Calculated properties

Compound  Space group  Case  Theory  Mean radial shift ⟨Δr⟩ of the defect's first neighbours (negative if inward) [angstrom]  Maximum atomic displacement in the host lattice [angstrom]
scandium indium nitride (Sc3InN4)  No. 139  neutral N monovacancy (next to 2 In and 4 Sc), 32-site supercell  DFT (r2SCAN)  0.018  0.194